Simulation summary

| compound | space group | system | method | formation energy [eV per atom] | experimental value |
|---|---|---|---|---|---|
| Ga2CrS2Cl2 | Cm | - | r2SCAN meta-GGA | -1.04 | - |
| PrI2Br | Cmcm, no. 63 | - | r2SCAN+rVV10 | -1.84 | - |
| Ag2ScVS4 | C2/m | - | r2SCAN meta-GGA | -1.08 | - |
| KTlAg2S2 | P4/nmm | - | r2SCAN meta-GGA | -0.53 | - |
| Ti2GeO6 | C2, no. 5 | - | HSE06 hybrid DFT | -2.63 | - |
| OsZrSi | P-62m, no. 189 | - | DFT (PBE) | -0.84 | - |
| PbZrO3 (lead zirconium oxide) | Amm2, no. 38 | - | r2SCAN meta-GGA | -2.70 | - |
| Ga2BeS4 | I-42m, no. 121 | - | HSEsol | -0.94 | - |
| Co2Rb3O5 | C2/m, no. 12 | - | r2SCAN+U | -1.36 | - |
| OsMgLaPbO6 | R3, no. 146 | - | r2SCAN meta-GGA | -2.24 | - |
| Si7C4N4 | P3m1, no. 156 | - | r2SCAN meta-GGA | -0.66 | - |
| Y2NHCl2 | Ibam | - | DFT (PBE) | -1.73 | - |
| BiBO3 | P63mc | - | r2SCAN+rVV10 | -1.97 | - |
| Cr3CAs | Cmcm, no. 63 | without spin polarization | r2SCAN meta-GGA | 0.09 | - |
| PtYb | Cmcm, no. 63 | - | r2SCAN meta-GGA | -1.20 | - |
| NaCN (sodium cyanide) | R3m, no. 160 | - | r2SCAN meta-GGA | -0.20 | NaCN (Fm-3m): formation enthalpy = -87.5 kJ/mol (298 K) |
| LiNa6Se3F | P6_3mc, no. 186 | - | r2SCAN meta-GGA | -1.50 | - |
| Li3FeF6 (lithium hexafluoroferrate(III)) | R3, no. 146 | - | r2SCAN+U | -2.97 | - |
| CsTlBr4 | I41/a | - | r2SCAN+rVV10 | -1.09 | - |
| Y2O2BrCl | P4mm, no. 99 | - | r2SCAN meta-GGA | -3.32 | - |
| MgBeTe2 | Pmc21 | - | r2SCAN+rVV10 | -0.69 | - |
| LuBiTe3 | R3m | - | r2SCAN+D4 | -0.89 | - |
| Pt4Na3K5As8 | Amm2, no. 38 | - | r2SCAN+rVV10 | -0.55 | - |
| ScLaSe3 | Pnma, no. 62 | - | r2SCANh | -2.16 | - |
| IrW4BC3 | P6_3mc, no. 186 | - | r2SCAN meta-GGA | -0.18 | - |
| MoTiPb2O7 | Ima2, no. 46 | - | r2SCAN meta-GGA | -2.11 | - |
| Au2Pt3Sr | P6/mmm, no. 191 | - | r2SCAN meta-GGA | -0.56 | - |
| AlAu2Ca | P6_3/mmc, no. 194 | - | r2SCAN meta-GGA | -0.69 | - |
| TiCoSr2O6 | Fm-3m, no. 225 | - | r2SCAN meta-GGA | -2.70 | - |
| Ca2ScVO6 | P21/c | - | r2SCAN meta-GGA | -3.24 | - |
| Cr2SbAsO6 | Pmc2_1, no. 26 | - | r2SCAN meta-GGA | -1.69 | - |
| Bi2Eu2S5 | P-3m1, no. 164 | - | r2SCAN+D3 | -1.33 | - |